Simulation summary

* tetragonal GeSi5 (I-4m2, #119): PET-OMAD-S (machine-learned potential) frequency of the lowest Γ-point optical mode (negative values denote imaginary frequencies) 105.7 cm-1
* orthorhombic HgPbSSe (Pmm2, #25): PET-OMat-S (machine-learned potential) frequency of the lowest Γ-point optical mode (negative values denote imaginary frequencies) -33.64 cm-1
* Cs3IBr2 (P-6m2): DFT-PBE frequency of the lowest Γ-point optical mode (negative values denote imaginary frequencies) 26.62 cm-1
* orthorhombic Zn2AuMn3 (Cmmm, #65): MACE-MPA-0 (machine-learned potential) frequency of the lowest Γ-point optical mode (negative values denote imaginary frequencies) 87.81 cm-1
* MnFe2Co (C2/m): SevenNet-0 (machine-learned potential) (remark: doubtful: it relaxed to a cell whose proportions differ from the given one's by over 8%) frequency of the lowest Γ-point optical mode (negative values denote imaginary frequencies) -74.82 cm-1
* MoSTe, freestanding sheet: PET-MAD-S 1.6 (machine-learned potential) frequency of the lowest Γ-point optical mode (negative values denote imaginary frequencies) 155.6 cm-1
* ZrCuSi2 (P4/nmm), -3% biaxial strain in the (001) plane: PET-MAD-S 1.6 (machine-learned potential) frequency of the lowest Γ-point optical mode (negative values denote imaginary frequencies) 147.4 cm-1
* Li2AuGe (F-43m): PBE+D3(BJ) frequency of the lowest Γ-point optical mode (negative values denote imaginary frequencies) 137.2 cm-1
* SbSc3O6 (R3): SevenNet-l3i5+D3(BJ) (machine-learned potential) frequency of the lowest Γ-point optical mode (negative values denote imaginary frequencies) 89.53 cm-1
* rhombohedral AlGaO3 (R-3, #148), under biaxial strain of -1.6% in the (0001) plane: DFT-PBE frequency of the lowest Γ-point optical mode (negative values denote imaginary frequencies) 171.8 cm-1
* orthorhombic Ni4Pd2PtFe (Pmm2, #25): PET-OMat-S (machine-learned potential) frequency of the lowest Γ-point optical mode (negative values denote imaginary frequencies) 102.8 cm-1
* orthorhombic GaB3N2P2 (Imm2, #44), under biaxial strain of +0.8% in the (010) plane: GFN1-xTB (tight binding) frequency of the lowest Γ-point optical mode (negative values denote imaginary frequencies) -77.54 cm-1
* monoclinic InSc2BN4 (P2/m, #10): DFT-PBEsol frequency of the lowest Γ-point optical mode (negative values denote imaginary frequencies) -101.8 cm-1
* Cs2LiGaH4F2 (C2/m), -2% uniaxial strain along [001]: DFT-PBEsol frequency of the lowest Γ-point optical mode (negative values denote imaginary frequencies) 52.83 cm-1, average ε∞ 3.229, direction-averaged n(0) 1.797
* trigonal Ga3InS4 (P3m1, #156): PBE+D3(BJ) frequency of the lowest Γ-point optical mode (negative values denote imaginary frequencies) 23.10 cm-1
* Sb2SeTe2, sheet, +4.8% biaxial strain in its plane: PW91 frequency of the lowest Γ-point optical mode (negative values denote imaginary frequencies) 39.76 cm-1